DFT results

Crystal  Symmetry  Functional  Theoretical VBM–CBM gap [eV]
O4 Pt1 Ti1  P$\bar{4}$2$_{1}$m, #113  HSE  2.58